Computed values

Formula	Space group	Case	Method	Remark	ΔE_sub [eV]
α-cristobalite SiO₂	-	substitutional germanium on the silicon site, 1 out of 8	PET-OMat-S (machine-learned potential)	-	3.69
LiAg₂Ga	Fm3̄m	substitutional cadmium on the silver site, 1 out of 16	vdW-DF-C09	doubtful: it includes the strain energy of another functional's geometry	0.10
YSi2	P6/mmm	Hf substituting for Y, 1 in 12	GGA-PBEsol	-	1.29
HgS	P3221	I substituting for S, 1 in 12	r²SCAN	doubtful: it includes the strain energy of another functional's geometry	1.05
Li₃TlTe₃	Pm3̄m	substitutional tin on the thallium site, 1 out of 8	r2SCAN+rVV10	doubtful	-0.78
NiAl3	Cmmm	Cd substituting for Al (next to 10 Al and 2 Ni), 1 in 24	GGA-PBEsol	-	0.93
ordered W₀.₇₅Mo₀.₂₅Se₂	P6̄m2	substitutional antimony on the tungsten site (site 2 of 2), 1 out of 9	SCAN	doubtful: it includes the strain energy of another functional's geometry	4.42
WVS₃Se	P3m1	substitutional antimony on the vanadium site, 1 out of 4	DFT-LDA	doubtful: it includes the strain energy of another functional's geometry	4.63
BeZnO₂	P3m1	substitutional boron on the beryllium site, 1 out of 9	GGA-PBE	-	2.78
ordered Sr₀.₅Ca₀.₅TiO₃	I4̄2m	substitutional sodium on the calcium site, 1 out of 4	GGA-PBEsol	-	4.55
Si₂GeN₄	P1	substitutional gallium on the germanium site (site 2 of 4), 1 out of 4	r²SCAN	doubtful: it includes the strain energy of another functional's geometry	1.31
CuTaS₃	Pnma	substitutional tungsten on the tantalum site, 1 out of 8	AM05	doubtful: it includes the strain energy of another functional's geometry	1.85
alpha-Si₃N₄	P31c	substitutional oxygen on the nitrogen site (site 3 of 4), 1 out of 16	MACE-MPA-0 (machine-learned potential)	-	-1.64
α-BiB3O6	C2	Sn substituting for B (3-fold site), 1 in 12	r2SCAN+rVV10	doubtful: it includes the strain energy of another functional's geometry	4.81
zinc-blende AlP	F-43m	Si substituting for Al, 1 in 16	GGA-PBEsol	-	1.57
ZrNBr	-	substitutional phosphorus on the nitrogen site in a sheet, 1 out of 8	r²SCAN	doubtful: it includes the strain energy of another functional's geometry	3.35
NbWAl₁₀	P312	substitutional zirconium on the niobium site, 1 out of 4	GGA-PBE	-	0.43
Ge₂Si₅	R3m	substitutional arsenic on the silicon site (site 3 of 10), 1 out of 30	PBE+rVV10L	doubtful: it includes the strain energy of another functional's geometry	0.63
tetragonal Mn2Sb	P4/nmm	Sn substituting for Sb, 1 in 8	GGA-PBEsol	not the ground state; doubtful: two programs disagree under PBEsol	0.29
ordered Hg₀.₅Zn₀.₅Te	R3m	substitutional gold on the zinc site, 1 out of 7	PBEsol+D3	doubtful: it includes the strain energy of another functional's geometry	1.07
Ni₂Al₅	R3̄m	substitutional germanium on the aluminum site (site 2 of 3), 1 out of 20	GGA-PBE	doubtful: it includes the strain energy of another functional's geometry	0.37
CuPt-ordered In₀.₅Al₀.₅P	R3m	substitutional lead on the indium site, 1 out of 7	GGA-PBEsol	doubtful: it includes the strain energy of another functional's geometry	1.68
B11 ZrAg	P4/nmm	Pd substituting for Ag, 1 in 16	GGA-PBEsol	-	-1.02
Ga₂Al₂As₃Bi	Pm	substitutional sulfur on the arsenic site (site 2 of 3), 1 out of 12	GGA-PBEsol	doubtful	-0.25